Simulation summary

| crystal | system | method | harmonic wavenumber (mode 1 of 6 in ascending order) [cm-1] | harmonic wavenumber (mode 2 of 6 in ascending order) [cm-1] | harmonic wavenumber (mode 3 of 6 in ascending order) [cm-1] | harmonic wavenumber (mode 4 of 6 in ascending order) [cm-1] | harmonic wavenumber (mode 5 of 6 in ascending order) [cm-1] | harmonic wavenumber (mode 6 of 6 in ascending order) [cm-1] |
|---|---|---|---|---|---|---|---|---|
| gaseous SnF(OH) | name: fluoro(hydroxo)tin | ωB97X-D3(BJ) | 191 | 457 | 574 | 635 | 743 | 3870 |